DFT results

| Compound | Symmetry | System | Functional | Mean surface energy of the equilibrium shape [J/m²] | Share of the equilibrium shape on its main form of face [%] | Flatness of the equilibrium shape | Elongation of the equilibrium shape | Sphericity of the equilibrium shape | Formation energy of a 5 nm particle [eV per atom] |
|---|---|---|---|---|---|---|---|---|---|
| tetragonal Ti<sub>8</sub>Ga<sub>4</sub>N | P4/mmm, No. 123 | face: (0 0 1) | r2SCAN | 1.97 | 28 | 1 | 1.01 | 0.94 | -0.456 |
| hexagonal W<sub>6</sub>RuC<sub>7</sub> | P-6m2, No. 187 | face: (0 0 1) | r2SCAN | 3.51 | 28 | 1.02 | 1 | 0.96 | 0.243 |